Simulation summary

Compound & Symmetry & Functional & Remark & Result \\
\hline
K2TiSi6O15 & #9 & r2SCAN shifted to the HSE06 gap & - & photon energy at which the direct absorption coefficient reaches 1 μm⁻¹ 5.51 eV; calculated offset of the absorption onset above the band gap 0.04 eV; photon energy at which the direct absorption coefficient reaches 10 μm⁻¹ 5.80 eV; direct optical absorption coefficient α at λ = 589 nm 0.00 per μm; ideal PCE at 0.5 μm absorber thickness (direct transitions only) 0.0 % \\
LuPuO4 & #123 & DFT (r2SCAN) & - & hull distance 0.0 meV atom⁻¹; cohesive energy (E_coh) 6.61 eV/atom; density 11 g/cm³; formation energy with SOC -3.499 eV/atom \\
K2UWO6 & I4/mmm & r2SCAN+U & - & me* 2.60 m_e \\
C10H20N4O3 & #2 & r2SCAN+rVV10 & - & volume 8 Å3/atom \\
GaSiTe & #166 & r2SCAN+rVV10 & - & hull distance 25 meV atom⁻¹; cohesive energy (E_coh) 3.70 eV/atom; density 4.69 g/cm³; formation energy with SOC -0.247 eV/atom \\
Ta4VMo & #123 & DFT (r2SCAN) & - & density 14.2 g/cm³ \\
Ag4BiP10 & #160 & DFT (r2SCAN) & metallic, and in good metals electrons carry most of the heat & bulk modulus divided by modulus of rigidity 2.37; longitudinal sound velocity 4.31 km s⁻¹; transverse speed of sound 2.24 km s⁻¹; vm 2.51 km s⁻¹; Debye temperature (ΘD) 271 K; minimum lattice contribution to the thermal conductivity 0.64 W m-1 K-1 \\
LiBa3SbO6 & #167 & DFT (r2SCAN) & - & minimum antimony–oxygen bond distance d_min 2.01 Å; minimum lithium–oxygen bond distance d_min 2.34 Å; minimum barium–oxygen bond distance d_min 2.62 Å \\